Computed values

According to r²SCAN+rVV10, the band of the symmetric Ru-Al stretch of Al bonded to three Ru (one mode per cell) at the reacting site after the step AlMe2* → AlMe* + Me* (earlier: AlMe3 monomer dissociates at its bond to Me) on bare (0001)-oriented Ru (1.0 nm² cell) (remark: not checked against measurements; one Me had left the Al atom beforehand, which the equation doesn't show; the product may have lower forms) has an IIR per cell (E ⊥ surface) of 0.2 km/mol.

At the harmonic transition-state theory on optB88-vdW//rev-vdW-DF2 level, the reaction SiCl2F2* → SiCl2F* + F* on Ni/Si-terminated NiSi(010) (axes b < a < c) (remark: the same calculation in rev-vdW-DF2 missed its lab check on barriers; the path may rise further; only an estimate, as no saddle converged) shows a 200 °C forward rate constant, log10(k/s⁻¹) of 3.5, a 300 °C forward rate constant, log10(k/s⁻¹) of 5.0, a 400 °C forward rate constant, log10(k/s⁻¹) of 6.0, a log10(k_rev/s⁻¹) at 300 °C, per site at unit coverages of -2.6 and a log10 of the reaction probability per gas-surface collision at 300 °C of -7.8.

At the r²SCAN-D4/SMD//B3LYP-D4 level, the attack of H₃PO₄(aq) that breaks the Si–N bond of SiF₃-NHSi(OH)₃ (a cluster representing silicon nitride) (3 further explicit waters, etchant at 1 mol/L, associative path) (remark: this method missed its lab check; the vibrations don't confirm a saddle) shows a ΔG‡(TS1) vs. separated reactants (Si–O formation, 25 °C) of 16.0 kJ/mol.

According to RPBE//rev-vdW-DF2, the reaction SiH2Cl2* → SiHCl2* + H* on Si-terminated NiSi2(111) precovered with 1.7 PF3 per nm² (1.15 nm² cell) (remark: not checked against measurements; an adsorbed state may be short-lived) has a reaction energy for separately adsorbed reactants and products of -0.79 eV.

At the r²SCAN level, the La_Zr–Ge_Zr complex in monoclinic zirconium oxide (No. 14) (in its lowest form at each charge) (remark: not checked against measurements) shows a ΔV_rel (q = -1, EF = EV) of 10.5 Å3, a relaxation volume of the defect with charge -1, electron chemical potential at the CBM of 10.4 Å3, a strain derivative of the defect formation energy, dE_f/dε, for biaxial tension in the (001) plane, q = -1, EF at the VBM of -60 meV/% and a strain derivative of the defect formation energy under uniaxial tension along [100], charge state -1, Fermi level at the VBM of -92 meV/%.

At the DLPNO-CCSD(T)/CBS//B3LYP-D4 plus ωB97M-V/SMD solvation level, the aqueous cleavage of the Si-O bond of SiF3-OSi(OH)3 (a cluster model of SiO2) by water (1 further explicit water, in pure water, associative path) (remark: this method missed its lab check) shows a Gibbs free energy of association of the separated reactants into the reactant complex at 25 °C of 11.0 kJ/mol, a ΔG‡(TS1) vs. separated reactants (Si–O formation, 25 °C) of 28.3 kJ/mol, a ΔG of the first intermediate (adduct) vs. separated reactants at 25 °C of 24.1 kJ/mol, a ΔG‡(TS2, H transfer) measured from the separated reactants at 25 °C of 41.5 kJ/mol, a Gibbs energy ΔG of the 2nd intermediate (addition complex) relative to the infinitely separated reactants at 25 °C of 39.4 kJ/mol and a relative Gibbs energy of intermediate 3 (adduct, 25 °C, separated reactants = 0) of 41.2 kJ/mol.

At the PBEsol on HSE06 geometries level, the Fe_Ga–B_Ga complex in gallium(III) nitride (charge 0, spin 5/2, about C1 symmetry, nucleus: Ga with 4 N at 1.94 to 1.95 Å, 3.17 Å from the atom with the most spin) shows a ⁶⁹Ga nuclear quadrupole coupling eQV_zz/h of 4.61 MHz and an integrated spin magnetization in the atom's Voronoi volume of 0.014 electrons.

At the r²SCAN level, an O atom (bonded to 3 Ga; 3.84 Å from the defect) at interstitial H (charge +1; as a hydroxyl; nearest metals Ga at 2.4 Å, Ga at 2.4 Å, Ga at 2.8 Å, Ga at 3.0 Å and Ga at 3.3 Å) in amorphous Ga2O3 (remark: not checked against measurements; a learned potential made the glass; without the cell's charged background, about 0.2 eV higher per unit of positive charge; with the core hole its sign may differ) shows a ΔEB(O 1s, initial state) with respect to the pristine-film O average of -0.10 eV and an initial-state oxygen 1s core-electron binding energy minus that of the same atom without the defect of -0.14 eV.